[PBE+D3(BJ)] 4H-tin disulfide, 2D sheet, 2 ML: harmonic average of the effective mass of holes over crystal directions = 0.464 m0
[AM05] BaCuO3 (space group P63/mmc): magnetization M = 0.00 μB per atom
[DFT (LDA)] zinc thiogallate, (101) thin film, thickness: approx. 9 Å, indexing: ordered cell, substitution: Te for outermost S: E_vac − E_VBM = 5.61 eV
[DFT-PBE] Ge4Te3S (space group Pm-3m): heat of formation = -0.04 eV/atom